Simulation summary

| Crystal | Symmetry | Case | Method | Remark | Result |
|---|---|---|---|---|---|
| gas-phase dissociative electron attachment e⁻ + Hf(SMe)4 → Hf(SMe)3 + SMe⁻ | - | - | PBE0-D3(BJ)//ωB97X-D3(BJ) | not checked against measurements | thermochemical reaction threshold ΔE(0 K) 2.25 eV |
| amorphous Al$_2$O$_3$ with 7.2 OH/nm² | - | MoO2Cl2 adsorbed on a full inhibitor layer of methanesulfonic acid (bound by MeSO3H + OH* → CH3SO3* + H2O; 3.6 per nm²), less one molecule per cell,, 1.11 nm² supercell | HSE06-D3(BJ)//r2SCAN+rVV10 | not checked against measurements; includes a rearrangement of the surface; one patch of a glass that a learned potential made; the slab has a lower form | adsorption energy for molecular (undissociated) adsorption, negative if favourable -1.35 eV |
| In3AlAs4 | P-43m | Ru on Al's site, an ordered alloy | DD-RSH-CAM | spin-orbit coupling matters here, and is left out; less sure for a partly filled d or f shell | donor level (0/+) above E$_v$ 0.70 eV; donor level (0/+) below E$_c$ 0.45 eV; acceptor level (−/0) above E$_v$ 1.04 eV; acceptor level (−/0) below E$_c$ 0.12 eV |
| gas-phase reaction cymene → cyclo[C(CH3)CHCHC(CHCH3)CHCH] + CH3 | - | cymene: p-cymene | a collision-limit estimate on ωB97M-V//PBE0-D3(BJ) with Lindemann falloff | not checked against measurements | log10 of the upper limit to the rate constant in s⁻¹ at 300 °C in 100 Pa of N$_2$ -10.2 |
| WF$_6$ on a fluorinated bixbyite In$_2$O$_3$(111) slab with 3.4 F in bridging sites per nm² | - | coverage 0.56 per nm², reacted: split into WF5 (on In and O) and F (on In), 1 W-F bond opened | RPBE-D3//r2SCAN+rVV10 | not checked against measurements; other products may be lower | ΔE$_{ads}$, reactive, from the gas phase (exothermic < 0) -1.29 eV |
| diamond (carbon) | - | O$_{\mathrm{C}}$ defect, most favourable atomic arrangement for each defect charge | DFT-HSE06 | the spin is unsure | V$_{rel}$ (q = 0) 4.2 Å3; (dE_f/dε_∥)_min over orientations, (001) biaxial strain, tension positive, q = 0 -274 meV/%; largest (most positive or least negative) strain derivative of the formation energy among defect orientations, (001) biaxial tension, q = 0 -99 meV/%; strain derivative of the defect formation energy for uniaxial stress along [110] (tensile strain positive), charge state 0, minimum over defect orientations -155 meV/%; strain sensitivity of the defect formation energy under [110] uniaxial tensile stress, signed maximum over orientations (q = 0) 57 meV/% |
| cubic gallium phosphide | F-43m | (110) surface, 19.3 Å slab model cleaved across an interlayer gap of 1.93 Å, relaxed with (1×1) periodicity, each face ending in Ga and P, P atom 2.14 Å deeper than the atom nearest the vacuum | DFT-r2SCAN | - | out-of-plane displacement Δz from the bulk site (positive outward) -0.01 Å; lateral atomic relaxation from the bulk-truncated position 0.03 Å; Bader effective charge Q -0.90 e; shortest P-Ga interatomic distance 2.322 Å |
| amorphous SiO$_2$ after drying, with exposed, strained Si and a free OH coverage of 1.4 per nm² | - | reaction SiH3Cl → SiH3* + Cl*, 1.45 nm² supercell, gas pressure 10 Pa | transition-state theory on r2SCAN+rVV10 | this method missed its lab check on sticking probabilities; one patch of a glass that a learned potential made; the slab has a lower form | log10 of the net rate per site in s⁻¹ at 150 °C, ignoring competing reactions -2.2; log10 of the net rate per site in s⁻¹ at 250 °C, ignoring competing reactions -1.7; log10 of the net rate per site in s⁻¹ at 350 °C, ignoring competing reactions -1.4; log10 of the net rate per site in s⁻¹ at 450 °C, ignoring competing reactions -1.1 |
| wurtzite zinc oxide | - | N$_{\mathrm{O}}$–V$_{\mathrm{Zn}}$, charge 0, spin 1/2, about C1 symmetry, nucleus: O with 4 Zn at 1.96 to 2.02 Å, 3.0 Å from the atom with the most spin | DD-PBE0 on HSE06 geometries | this charge is never the stable one | ¹⁷O A$_{iso}$ -13.3 MHz; anisotropic ¹⁷O hyperfine coupling constant b (A∥ = a + 2b) -3.14 MHz; ¹⁷O quadrupole coupling constant -0.41 MHz; ∫(ρ↑ − ρ↓) dV over the atom's Voronoi cell 0.018 electrons |
| interstitial B at the Σ3 (112)[1-10] symmetric tilt grain boundary in L12 Al3Sc | - | 1 solute atom per 1.64 nm² | DFT-r2SCAN | not checked against measurements; the host has moments that may be an artifact; the cut leaves faces that lie above the crystal's plain ones | ΔW$_{sep}$ per solute atom (Rice-Wang), solute at the most stable site of either fracture surface, negative for embrittlement -0.47 eV; ΔW$_{sep}$ (solute at its lowest-energy fracture-surface site) -0.05 J m⁻²; surface segregation energy from an interstitial site in bulk Al$_3$Sc, solute at its most stable site on either fracture surface (negative if bound) -1.68 eV |
| AuGa2 | Fm-3m | - | DFT-r2SCAN | not checked against measurements | spin-summed Fermi surface area 29.1 Å⁻²; average Fermi velocity 12.9 ×10⁵ m/s; Fermi-level DOS per atom 0.288 states/(eV atom) |
| SiO2 on Si(110) | - | Si atom (bonded to 3 Si at 2.35 to 2.37 Å; 0.0 Å from the defect's centre; 0.6 Å into the Si from the interface) at a Si dangling bond (backed by three Si, a centre of the Pb family) (charge -1; 0.6 Å into the Si from the interface) in a stack | DFT-HSE06 | one small model of the interface | silicon partial atomic charge (IAO scheme, ground state) -0.35 e |
| amorphous InGaZnO$_4$ quenched at 270 K/ps | - | Ga atom (bonded to 4 O; 3.21 Å from the defect) at interstitial H (charge -1; as a hydroxyl; nearest metals Zn at 2.5 Å, In at 2.5 Å, In at 2.7 Å, Zn at 2.7 Å and Zn at 2.8 Å) | LAK on r2SCAN geometries | such values missed their lab check; a learned potential made the glass; the structure isn't a minimum in HSE06; it may ionize in a larger cell; metals trap two of the electrons, and in HSE06 such forms are almost never as stable as charge +1; includes a lasting rearrangement of the glass | nuclear quadrupole coupling constant C_Q of ⁷¹Ga 19.5 MHz |
| HfSi2 | Cmcm | jump of one host Hf atom into a neighboring Hf vacancy, 3.66 Å jump with fractional vector -1, 0, 0 | DFT-r2SCAN | not checked against measurements; another atom leaves its site on the way | migration energy E$_m$ 5.51 eV |
| β-Si$_3$N$_4$(0001), surface coverage 6.0 NH$_2$ nm⁻² and 6.0 NH nm⁻² | - | reaction Hf-N-H* + Si2Cl6 → Hf-N-Si(SiCl3)Cl2* + HCl (next cycle's ligand exchange; following N-H* + HfCl4 → N-HfCl3* + HCl and then N-HfCl3* + NH3 → N-HfCl2(NH2)* + HCl and then N-HfCl2(NH2)* + NH3 → N-HfCl(NH2)2* + HCl and then N-HfCl(NH2)2* + NH3 → N-Hf(NH2)3* + HCl; the grafted Hf is bonded to one N and two NH2 of the surface; SiCl3 = trichlorosilyl), 1.50 nm² surface cell | transition-state theory on r2SCAN+rVV10 | this method missed its lab check on barriers; a higher saddle may lie on the way; a lower path may exist; the products lie above the transition state | base-10 logarithm of the rate constant (s⁻¹) at 100 °C, with the adsorbed state as the initial state 5.9; base-10 logarithm of the rate constant (s⁻¹) at 200 °C, with the adsorbed state as the initial state 7.3; base-10 logarithm of the rate constant (s⁻¹) at 300 °C, with the adsorbed state as the initial state 8.2; base-10 logarithm of the rate constant (s⁻¹) at 400 °C, with the adsorbed state as the initial state 8.9 |
| BH$_3$* → BH$_2$* + H* on Ru(0001) precovered with 5.9 Cl/nm² | - | surface cell area 1.02 nm² | r2SCAN+rVV10//rev-vdW-DF2 | the same calculation in rev-vdW-DF2 missed its lab check on clean surfaces' barriers | E$_{TS}$ − E$_{IS}$, with the adsorbed reactant as initial state 0.23 eV; reverse activation energy relative to the separately adsorbed products 0.56 eV; change in apparent activation energy relative to the clean surface, both measured from the gas phase 0.89 eV |